First-principles data

| formula | system | method | remark | result |
|---|---|---|---|---|
| NH3* → NH2* + H* step on the (10-15) facet of Ru precovered with 1.2 DMBD per nm² | 1.69 nm² cell, dmbd: 2,3-dimethylbutadiene | harmonic transition-state theory on rev-vdW-DF2 | this method missed its lab check on clean surfaces' barriers | log10 of the forward rate constant in s⁻¹ (200 °C) 5.8; log10 of the forward rate constant in s⁻¹ (300 °C) 6.9; log10 of the forward rate constant in s⁻¹ (400 °C) 7.6; log10 of the backward rate constant in s⁻¹ (300 °C, per site at unit coverages) 0.2 |
| reaction NiCp(NO)* → Ni(cyclo[CCHCHCHCH])(NO)* + H* on Al-terminated Ni2Al3(10-11) | - | harmonic transition-state theory on r2SCAN+rVV10//rev-vdW-DF2 | the same calculation in rev-vdW-DF2 missed its lab check on barriers; it probably has a faster way to split; only an estimate, as no saddle converged; further bonds break past the saddle | log10 of the forward rate constant in s⁻¹ (200 °C) 10.5; log10 of the forward rate constant in s⁻¹ (300 °C) 11.0; log10 of the forward rate constant in s⁻¹ (400 °C) 11.4; log10 of the backward rate constant in s⁻¹ (300 °C, per site at unit coverages) 9.8; log10 of the reaction probability per collision from the gas (300 °C) 0.0 |
| the reaction Ir(cyclo[CH2CHCHCHCHCH])(EtCp)* → Ir(EtCp)* + cyclo[CH2CHCHCHCHCH]* on Ir(111) | - | harmonic transition-state theory on rev-vdW-DF2 | this method missed its lab check on barriers; an adsorbate's ring lies on the surface, and has nearly left its metal | log10 of the forward rate constant in s⁻¹ (200 °C) 6.9; log10 of the forward rate constant in s⁻¹ (300 °C) 7.9; log10 of the forward rate constant in s⁻¹ (400 °C) 8.7 |
| the reaction Mo(acac)3* + O* → Mo(CH3C(O)CC(CH3)O)(acac)2* + OH* on Mo(110) precovered with 6.8 O per nm² | 1.75 nm² cell, acac: acetylacetonate | harmonic transition-state theory on RPBE//rev-vdW-DF2 | close to its periodic image, so may depend on the cell's size; may be too fast, as any rise to the separated fragments isn't counted | log10 of the forward rate constant in s⁻¹ (200 °C, per site at unit coverages) -5.0; log10 of the forward rate constant in s⁻¹ (300 °C, per site at unit coverages) -1.6; log10 of the forward rate constant in s⁻¹ (400 °C, per site at unit coverages) 0.8 |
| surface reaction Si2H6_ads → SiH3SiH2_ads + H_ads on Ti5Si3(0001), Si/Ti termination | - | harmonic transition-state theory on r2SCAN+rVV10//rev-vdW-DF2 | the same calculation in rev-vdW-DF2 missed its lab check on barriers; run without spin, with rev-vdW-DF2's change with spin added; the program warned about an electronic state; the barrier may be too low, as DFT didn't follow the whole path; it probably has a faster way to split | log10 of the forward rate constant in s⁻¹ (200 °C) 10.1; log10 of the forward rate constant in s⁻¹ (300 °C) 10.6; log10 of the forward rate constant in s⁻¹ (400 °C) 11.0; log10 of the backward rate constant in s⁻¹ (300 °C, per site at unit coverages) -1.5; log10 of the reaction probability per collision from the gas (300 °C) 0.0 |
| elementary step Rh(CH2CHCHCH)* + * → Rh* + CH2CHCHCH* on Rh(100) | - | harmonic transition-state theory on rev-vdW-DF2 | this method missed its lab check on barriers | log10 of the forward rate constant in s⁻¹ (200 °C) 9.1; log10 of the forward rate constant in s⁻¹ (300 °C) 9.7; log10 of the forward rate constant in s⁻¹ (400 °C) 10.1; log10 of the backward rate constant in s⁻¹ (300 °C, per site at unit coverages) 9.6 |
| reaction Ni(tmeda)Cl2* + SiH3* → Ni(tmeda)Cl* + SiH3Cl* on Ni/Si-terminated NiSi(010) (axes b < a < c) | tmeda: tetramethylethylenediamine | harmonic transition-state theory on optB88-vdW//rev-vdW-DF2 | the same calculation in rev-vdW-DF2 missed its lab check on barriers; a pose with a barely broken bond is lower; the path may rise further; only an estimate, as no saddle converged | log10 of the forward rate constant in s⁻¹ (200 °C, per site at unit coverages) 9.0; log10 of the forward rate constant in s⁻¹ (300 °C, per site at unit coverages) 9.6; log10 of the forward rate constant in s⁻¹ (400 °C, per site at unit coverages) 10.0 |
| reaction Ni(CO)4* → Ni(CO)3* + CO* on Ni-terminated δ-Ni2Si(100) (axes b < a < c) precovered with 3.8 CO per nm² | 1.05 nm² of surface per periodic cell | harmonic transition-state theory on optB88-vdW//rev-vdW-DF2 | the same calculation in rev-vdW-DF2 missed its lab check on clean surfaces' barriers; the layer rearranges into a higher form than its reference, and a lower one may exist; it may split as it lands; only an estimate, as no saddle converged; may be too fast, as any rise to the separated fragments isn't counted | log10 of the forward rate constant in s⁻¹ (200 °C) 11.7; log10 of the forward rate constant in s⁻¹ (300 °C) 11.8; log10 of the forward rate constant in s⁻¹ (400 °C) 12.0 |
| the reaction SiBr3* → SiBr2* + Br* on Si-terminated HfSi(210) (axes b < c < a) | - | harmonic transition-state theory on optB88-vdW//rev-vdW-DF2 | the same calculation in rev-vdW-DF2 missed its lab check on barriers | log10 of the forward rate constant in s⁻¹ (200 °C) 12.2; log10 of the forward rate constant in s⁻¹ (300 °C) 12.2; log10 of the forward rate constant in s⁻¹ (400 °C) 12.3; log10 of the backward rate constant in s⁻¹ (300 °C, per site at unit coverages) 8.1 |
| the reaction AlH(N(CH3)2)* → Al(N(CH3)2)* + H* on Al/Ru-terminated RuAl(110) | - | harmonic transition-state theory on r2SCAN+rVV10//rev-vdW-DF2 | the same calculation in rev-vdW-DF2 missed its lab check on barriers; the slab's lower magnetic state isn't used | log10 of the forward rate constant in s⁻¹ (200 °C) 12.0; log10 of the forward rate constant in s⁻¹ (300 °C) 12.3; log10 of the forward rate constant in s⁻¹ (400 °C) 12.5 |
| TaCl5* dissociation to TaCl4* + Cl* on the (110) face of Al-terminated Al3Ta carrying 5.0 C2H5 per nm² | 1.4 nm² of surface per periodic cell | harmonic transition-state theory on rev-vdW-DF2 | this method missed its lab check on clean surfaces' barriers; the layer rearranges into a higher form than its reference, and a lower one may exist; no saddle was found on the path; may be too fast, as any rise to the separated fragments isn't counted | log10 of the forward rate constant in s⁻¹ (200 °C) 4.6; log10 of the forward rate constant in s⁻¹ (300 °C) 6.4; log10 of the forward rate constant in s⁻¹ (400 °C) 7.6; log10 of the reaction probability per collision from the gas (300 °C, if the layer doesn't block it) -7.1 |
| reaction TiCpCl3* → TiCpCl2* + Cl* on Al-terminated Al3Ti(110) precovered with 7.1 CH3 per nm² | 1.4 nm² of surface per periodic cell | harmonic transition-state theory on optB88-vdW//rev-vdW-DF2 | the same calculation in rev-vdW-DF2 missed its lab check on clean surfaces' barriers; an adsorbed state may be short-lived; the layer has a lower arrangement that the search missed; the saddle has no imaginary mode on a rigid slab; the program warned about an electronic state; the search may have missed a lower arrangement of the layer; the layer is metastable; may be too fast, as any rise to the separated fragments isn't counted | log10 of the forward rate constant in s⁻¹ (200 °C) 2.4; log10 of the forward rate constant in s⁻¹ (300 °C) 4.2; log10 of the forward rate constant in s⁻¹ (400 °C) 5.5 |
| reaction Ni(CH2CHCH2)2* → Ni(CH2CHCH2)* + CH2CHCH2* on the Al/Ni termination of NiAl(110) precovered by CH3CH(CH2)CH3 at 2.1 per nm² | 0.94 nm² of surface per periodic cell | harmonic transition-state theory on rev-vdW-DF2 | this method missed its lab check on clean surfaces' barriers; may be too fast, as any rise to the separated fragments isn't counted | log10 of the forward rate constant in s⁻¹ (200 °C) 10.8; log10 of the forward rate constant in s⁻¹ (300 °C) 11.4; log10 of the forward rate constant in s⁻¹ (400 °C) 11.8; log10 of the reaction probability per collision from the gas (300 °C, if the layer doesn't block it) -0.1 |
| SiFI2* → SiFI* + I* on the Mo/Si-terminated (110) surface of tetragonal MoSi2 | - | harmonic transition-state theory on rev-vdW-DF2 | this method missed its lab check on barriers | log10 of the forward rate constant in s⁻¹ (200 °C) 10.7; log10 of the forward rate constant in s⁻¹ (300 °C) 11.2; log10 of the forward rate constant in s⁻¹ (400 °C) 11.4; log10 of the backward rate constant in s⁻¹ (300 °C, per site at unit coverages) 13.0 |
| reaction Al(N(CH3)2)I2* → Al(N(CH3)2)I* + I* on Al/Cu-terminated η2-CuAl(001) (axes b < c < a) | - | harmonic transition-state theory on rev-vdW-DF2 | this method missed its lab check on barriers | log10 of the forward rate constant in s⁻¹ (200 °C) 9.4; log10 of the forward rate constant in s⁻¹ (300 °C) 10.0; log10 of the forward rate constant in s⁻¹ (400 °C) 10.4; log10 of the backward rate constant in s⁻¹ (300 °C, per site at unit coverages) 8.1; log10 of the reaction probability per collision from the gas (300 °C) 0.0 |
| formation of Co(CO)3* and CO* from Co(CO)4* on the Al/Co-terminated (110) facet of CoAl already carrying 17.6 Co adatoms per nm² | 0.91 nm² of surface per periodic cell | harmonic transition-state theory on r2SCAN+rVV10//rev-vdW-DF2 | the same calculation in rev-vdW-DF2 missed its lab check on clean surfaces' barriers; the energy of spin polarization is rev-vdW-DF2's; an adsorbed state may be short-lived; it may split as it lands; the slab's lower magnetic state isn't used; may be too fast, as any rise to the separated fragments isn't counted; may be off by tenths of an eV, from the treatment of spin | log10 of the forward rate constant in s⁻¹ (200 °C) 11.2; log10 of the forward rate constant in s⁻¹ (300 °C) 11.5; log10 of the forward rate constant in s⁻¹ (400 °C) 11.8 |